Calculated properties

At the DFT-r2SCAN level, Zr at a Σ = 13 (510)[001] symmetric tilt GB in face-centred cubic Cu (one solute atom per 0.98 nm²) (remark: not checked against measurements) shows an E(solute at its as-cleaved free-surface site) − E(solute on a substitutional site in bulk Cu) of -0.48 eV. According to PBE0-D3(BJ)/SMD//B3LYP-D4 with no outer waters, the aqueous conversion of [Cu(C2H4NO2)(H2O)] (distorted T-shaped, singlet, ligand bound by 1 O on N and 1 carbonyl O, protonated at amide N) to [Cu(C2H4NO2)(H2O)2] (T-shaped, singlet, ligand bound by 1 amide N, protonated at O on N) (balanced by liquid water; ligand, in any protonation state: acetohydroxamate) (remark: not checked against measurements) has a standard Gibbs free energy change at 25 °C of 15.1 kJ mol⁻¹. According to r²SCAN + T-matrix and Boltzmann transport, interstitial P in zinc-blende GaAs (space group F-43m) (charge -1, no free-carrier scattering) (remark: this method missed its lab check on dopants that give free carriers; the defect's scattering is probably a little low) has a concentration of defects at which the phonon thermal conductivity at 300 K falls by 10% of 4.2e+18 per cm³ and a concentration of defects at which the phonon thermal conductivity at 300 K falls by 50% of 6.9e+19 per cm³. At the ωB97X-D3(BJ) level, the WHBr₄···SiBr(CH₃)₃ product complex formed by gas-phase ligand exchange between WBr₅ and SiH(CH₃)₃ (doublet) shows a length of the W–Br bond that is cleaved in the reaction of 2.77 Å, a W-Br MBO (bond broken on reaction) of 0.41, a length of the Si–H bond that is cleaved in the reaction of 2.85 Å, a Si-H MBO (bond broken on reaction) of 0.00, a tungsten–hydrogen distance for the bond that the reaction forms of 1.68 Å and a MBO(W–H) for the bond formed during the reaction of 0.89. According to rev-vdW-DF2 with HSE06 band edges, interstitial titanium (Tiᵢ) in ordered Mg₀.₇₅Cd₀.₂₅Te (space group P4̄3m, cubic) (an ordered alloy, with the pure elements as reservoirs) (remark: a lower state may be missing; not checked against measurements) has a defect formation energy with E_F halfway between the VBM and CBM of 1.62 eV and a stable charge state q at midgap E_F of 1 e. According to a mean-field microkinetic model on r²SCAN+rVV10//rev-vdW-DF2 (worse than guessing on published processes), the MoO₂(acac)2/HCOOH thermal ALD process for Mo on Mo(321) (doses: 10 Pa for 2 s then 100 Pa for 10 s, with 5 s purges, acac: acetylacetonate) (remark: this model missed its lab check; every site acts as a step edge in the model; the precursor already loosens a ligand as it lands; the model has no sink for the precursor's carbon, so any that stays limits growth; saturation is unsure, as dense layers rebuild the surface; no growth of Mo, with solid MoO2 favoured; that may be false, as this functional puts deposition too far uphill) has a net GPC (Mo, 400 °C) of 0.00 atoms/nm². According to optB88-vdW//rev-vdW-DF2, the reaction Ta(NH2)Cp(CO)2* → Ta(NH2)Cp(CO)* + CO* on N-terminated ε-TaN(10-11) (remark: this method puts whole depositions too far uphill) has a surface reaction energy ΔE, each adsorbate in its own cell of -0.52 eV. According to optB86b-vdW on r²SCAN geometries, a zinc substitutional on carbon (Zn_C) in niobium monocarbide (space group Fm3̄m, cubic) (rich limits set by the pure elements or spontaneous vacancies, ignoring other compounds) (remark: not checked against measurements) has a Zn impurity formation energy in the Nb-rich limit, referenced to bulk Zn of 3.07 eV and a Zn impurity formation energy in the C-rich limit, referenced to bulk Zn of 3.19 eV. According to r²SCAN ΔSCF on r²SCAN+rVV10 geometries, a surface Zr atom (bonded to 6 O and H; 1.4 Å below the adsorbate-free surface's top heavy atom) beside intact adsorbed SiHMe3 on bare, unpassivated (1̄11) surface of the monoclinic polymorph of ZrO₂ (coverage 0.75 per nm²) (remark: its lab check passed, but had no case like this; its calibration, in a metal, may not carry over; at best metastable, as a reacted form is lower; less sure for a transition metal in a compound) has a Zr 3d5/2 core-level binding energy (CLBE, from the surface's pre-adsorption vacuum level, aligned to one measured peak) of 186.72 eV. At the optB86b-vdW level, a bilayer of GaSe-type GaInTe2 (Te-Ga-In-Te from the bottom) on GaSe-type GaInTe2 (Te-In-Ga-Te from the bottom) midway between AbbA BccB and AbbA CaaC stacking (sites lettered from the bottom, anions in capitals) (remark: not checked against measurements; sensitive to the choice of valence shells) shows a total energy minus that of the AbbA BccB stacking sequence of 24.20 meV per unit cell and an interlayer distance between facing atomic planes of 3.488 Å. According to DFT-HSE06, an O vacancy with 2 N in place of 2 O beside it near the interface of orthorhombic Hf0.5Zr0.5O2(100) on amorphous SiO2 (0.7 Å into the orthorhombic Hf0.5Zr0.5O2 from interface 1) (remark: one site in one model; involves a charge at which two N have bonded as N2 or its anion; this method missed its lab check) has an isotropic N-14 hyperfine coupling constant of the atom with the largest spin density, charge state +5 of 38.4 MHz. At the DFT-r2SCAN level, a Ga atom (bonded to 5 O; to 4 O without the defect; 2.71 Å from the defect) at an O vacancy holding two H (charge +2; as one H on metal and a hydroxyl; the missing O was bonded to 3 Ga; nearest metals Ga at 1.8 Å, Ga at 2.3 Å, Ga at 2.7 Å, Ga at 3.0 Å and Ga at 3.0 Å) in non-crystalline In-Ga oxide of metal composition In:Ga = 1:2 (remark: not checked against measurements; a learned potential made the glass; without the cell's charged background, about 0.2 eV higher per unit of positive charge; with the core hole its sign may differ) shows an initial-state Ga 1s binding energy relative to the average for gallium in the defect-free film of 0.79 eV and an initial-state chemical shift of the Ga 1s XPS binding energy from the same atom's defect-free value of 0.36 eV. According to DD-PBE0, O_i in low-density a-InGaZnO₄ (ρ = 4.75 g/cm³) (remark: a learned potential made the glass; not checked against measurements; a lower hop is often missed) has a standard deviation over sites of the lowest single-hop barrier (charge -2, the spare oxide ion moves on) of 0.30 eV. According to r²SCAN+rVV10, the reaction Si-O-H* + SiH3(NiPr2) → Si-O-SiH3* + HNiPr2 (next cycle's ligand exchange; following O-H* + SiCl4 → O-SiCl3* + HCl and then O-SiCl3* + H2O → O-SiCl2(OH)* + HCl and then O-SiCl2(OH)* + H2O → O-SiCl(OH)2* + HCl and then O-SiCl(OH)2* + H2O → O-Si(OH)3* + HCl; the grafted Si is bonded to one O of the surface) on α-cristobalite SiO2(101) with 4.9 single silanols per nm² (1.63 nm² cell) (remark: the saddle covers only part of the step) has a surface-normal dipole of the simulation cell at the TS minus that of the surface before reaction (positive outwards) of 0.60 e Å. At the PBEsol on r²SCAN geometries level, vacancy-mediated tantalum diffusion in niobium mononitride (space group P6̄m2, hexagonal) (on Nb's site, paired with a vacancy of Nb) (remark: not checked against measurements; activation energies built on it missed their lab check) shows a diffusion barrier along [001] of 3.20 eV, an upper bound on the migration barrier for three-dimensional diffusion of 3.45 eV and a peak energy of the highest impurity–vacancy exchange step, measured from the most strongly bound impurity–vacancy pair of 2.09 eV. At the harmonic transition-state theory on optB88-vdW//rev-vdW-DF2 level, the reaction Rh(EtCp)(cod)* → Rh(cyclo[CCH2CH2CHCHCH2CH2CH])(EtCp)* + H* on Rh(211) (cod: 1,5-cyclooctadiene) (remark: the same calculation in rev-vdW-DF2 missed its lab check on barriers; an adsorbate's ring lies on the surface, and has nearly left its metal) shows a log10(k_1/s⁻¹), forward step, T = 200 °C of 8.1, a log10(k_1/s⁻¹), forward step, T = 300 °C of 8.9, a log10(k_1/s⁻¹), forward step, T = 400 °C of 9.5 and a log10 of the backward rate constant in site⁻¹ s⁻¹ at 300 °C and unit coverages of 3.4. At the r²SCAN+rVV10//rev-vdW-DF2 level, AlH(CH₃)₂ adsorbed on the Al/Sc-terminated (111) surface of Al₃Sc precovered with 2.5 Me-amd per nm² (2.03 nm² cell, Me-amd: N,N'-dimethylacetamidinate) (remark: the same calculation in rev-vdW-DF2 missed its lab check on clean surfaces) shows a ΔE_ads (negative for stable adsorption) of -1.90 eV. At the DFT-r2SCAN level, a Zn atom (with a share of the trapped electrons; neighbours O at 1.98, 2.00 and 2.00 Å; nearest metal Zn at 2.58 Å; 1.64 Å from the defect) at an O vacancy (charge 0; the missing O was bonded to 4 Zn; nearest metals Zn at 1.6 Å, Zn at 1.6 Å, Zn at 1.7 Å, Zn at 2.1 Å and Ga at 3.5 Å) in amorphous In-Ga-Zn-O (In:Ga:Zn = 5:1:6) (remark: such values missed their lab check; a learned potential made the glass; the sign means little, as η is near 1) shows a ⁶⁷Zn quadrupolar coupling constant C_Q of -12.6 MHz and a quadrupolar asymmetry parameter η_Q of 0.92. According to DFT-r2SCAN, an O atom (neighbours Zn at 1.89 Å (which has 4 O), Zn at 1.91 Å (5 O), In at 2.10 Å (6 O); 3.59 Å from the defect) at an O vacancy with one H 3.3 Å away (charge -1; as H on metal; the missing O was bonded to 3 In and 1 Zn; the metals nearest to the vacant site are In at 1.7 Å, In at 2.1 Å, In at 2.5 Å, In at 2.7 Å and Zn at 3.7 Å) in amorphous In-Ga-Zn-O (In:Ga:Zn = 3:1:2) (remark: such values missed their lab check; a learned potential made the glass; it may ionize in a larger cell; metals trap two of the electrons, and in HSE06 such forms are almost never as stable as charge +1) has a ¹⁷O quadrupole coupling C_Q (eQV_zz/h) of 3.54 MHz and a quadrupolar asymmetry parameter η_Q of 0.51. At the DFT-r2SCAN level, cation-codoped polar orthorhombic HfO₂ containing Y (6.25% of cation sites) and Ta (6.25% of cation sites) ((001) film at +2% biaxial strain, one quasi-random Hf28Y2Ta2O64 cell, uniform polarization reversal with oxygen crossing the cation planes, through Pbcm) (remark: the same calculation in r2SCAN+rVV10 missed its lab check; real films switch at far lower fields) shows an intrinsic coercive field from max. dE/dP along the path, forward switching of 17.9 MV/cm and an intrinsic coercive field from max. dE/dP along the path, backward switching of 18.0 MV/cm. At the RPBE at r²SCAN's lattice level, a nitrogen–phosphorus defect pair (N_O–P_Si) in zircon (ZrSiO₄) (charge 0, Cs symmetry) shows a nitrogen–phosphorus bond distance in the defect center of 1.566 Å. According to optB88-vdW//rev-vdW-DF2, the splitting of surface-bound Ta(CH₃)₃Cl₂ into adsorbed Ta(CH₃)₃Cl and one chlorine adatom on the silicon-terminated (101̄2) face of TaSi₂ precovered with 6.5 iodine atoms per square nanometer (1.53 nm² cell) (remark: the same calculation in rev-vdW-DF2 missed its lab check on clean surfaces' barriers; the surface itself rearranges; an adsorbed state may be short-lived; the saddle has no imaginary mode on a rigid slab; the layer rearranges into a higher form than its reference, and a lower one may exist; the search may have missed a lower arrangement of the layer; the saddle is mainly another motion than the bond's breaking) has an activation energy (E_a) relative to the adsorbed reactant state of 1.83 eV. According to DFT-PBEsol, a single Bi adatom at a type-A step edge (square microfacet) of Ir(111) (remark: the same calculation in r2SCAN+rVV10 missed its lab check on metal adatoms) has an E_ad at the lower side of the step edge (isolated-atom reference, negative = stable) of -5.694 eV. At the rev-vdW-DF2 level, the reaction TiCpCl3* → Ti(cyclo[CCHCHCHCH])Cl3* + H* on Al-terminated Al3Ti(110) precovered with 5.0 C2H5 per nm² (1.4 nm² cell) (remark: this method missed its lab check on clean surfaces' barriers; the layer rearranges into a higher form than its reference, and a lower one may exist; it binds differently on the clean surface) shows a change in transition-state energy from the clean surface, with both energies relative to the gas of 1.84 eV. According to DFT-PBEsol, F (interstitial) at the CSL interface between MoSi₂(110) (tetragonal) and TaN(0001) (WC prototype, N-terminated) (one solute atom per 0.71 nm², matched at 4:9 surface cells, rotated by 0.1°, TaN strained by 2.8% and 2.5%) (remark: the same calculation in r2SCAN missed its lab check; an idealized interface, with no sites tried inside the TaN; the fracture surfaces are metastable) has a change in ideal work of separation per segregant atom, Rice-Wang thermodynamic model, segregant on the TaN fracture surface (negative if embrittling) of -2.64 eV. According to DFT-r2SCAN, an O atom (of a hydroxyl; neighbours Ga at 1.88 Å (which has 5 O), Ga at 2.07 Å (5 O); H at 0.989 Å; 0.99 Å from the defect) at interstitial H (charge -1; as a hydroxyl; nearest metals Ga at 2.3 Å, Ga at 2.6 Å, Ga at 2.7 Å, Zn at 3.0 Å and Ga at 3.2 Å) in non-crystalline Ga-Zn oxide of metal composition Ga:Zn = 5:1 (remark: not checked against measurements; a learned potential made the glass; metals trap two of the electrons; includes a lasting rearrangement of the glass; without the cell's charged background, about 0.2 eV higher per unit of positive charge; with the core hole its sign may differ) has an initial-state O 1s binding energy relative to the average for oxygen in the defect-free film of 0.16 eV and an initial-state chemical shift of the O 1s XPS binding energy from the same atom's defect-free value of 0.12 eV. At the DFT-r2SCAN level, a Ga atom (bonded to 4 O; 3.61 Å from the defect) at an O vacancy (charge 0; the missing O was bonded to 1 In and 2 Ga; nearest metals Ga at 1.5 Å, Ga at 1.8 Å, In at 2.9 Å, In at 2.9 Å and Zn at 3.2 Å) in amorphous In-Ga-Zn-O (In:Ga:Zn = 1:2:1) (remark: such values missed their lab check; a learned potential made the glass) shows a ⁷¹Ga quadrupolar coupling constant C_Q of 16.3 MHz and a quadrupolar asymmetry parameter η_Q of 0.60. According to harmonic transition-state theory on rev-vdW-DF2, the reaction SiHCl3* → SiCl3* + H* on Ni-terminated δ-Ni2Si(100) (axes b < a < c) precovered with 13.4 Si per nm² (1.05 nm² cell) (remark: this method missed its lab check on clean surfaces' barriers; the surface itself rearranges) has a log10(k_1/s⁻¹), forward step, T = 200 °C of 6.9, a log10(k_1/s⁻¹), forward step, T = 300 °C of 7.8, a log10(k_1/s⁻¹), forward step, T = 400 °C of 8.4, a log10 of the backward rate constant in site⁻¹ s⁻¹ at 300 °C and unit coverages of -3.0 and a log10 γ at 300 °C, γ = reaction probability per gas-surface collision of -4.3. At the optB88-vdW//rev-vdW-DF2 level, SiBrCH₃ adsorbed on the Si-terminated Mo₅Si₃(110) surface (remark: the same calculation in rev-vdW-DF2 missed its lab check) shows an energy of formation from CH₄(g), SiH₄(g), HBr(g) and H₂(g) of -1.75 eV. At the HSE06 on r²SCAN+rVV10 geometries level, Be and Si co-doped wurtzite GaN (16.7% and 16.7% of cation sites, respectively) (stress-free, one quasi-random Ga32Be8Si8N48 cell, lowest unconstrained path found for polarization reversal in 48 formula units) shows a calculated energy band gap (at the transition state) of 3.5 eV. At the r²SCAN+rVV10 on rescaled rev-vdW-DF2 geometries level, a single Nb_Si defect in the first atomic layer of Ti₅Si₃(0001) (Si/Ti termination) (remark: the same calculation in rev-vdW-DF2 missed its lab check on pure metals; the slab may have a lower magnetic state) shows a substitution energy E_sub (Nb on the Si site, elemental solid reference states) of 2.97 eV and a segregation energy relative to the equivalent site 5.1 Å below the surface (negative if this site is favored) of -0.60 eV. According to DFT-r2SCAN, an O atom (bonded to 2 In, 1 Ga and 1 Zn at 1.83 to 2.62 Å) in amorphous In-Ga-Zn-O (In:Ga:Zn = 4:1:1) (defect-free, quenched sample 7) (remark: such values missed their lab check; a learned potential made the glass; the sign means little, as η is near 1) has a ¹⁷O quadrupole coupling C_Q (eQV_zz/h) of -3.89 MHz and a quadrupolar asymmetry parameter η_Q of 0.98.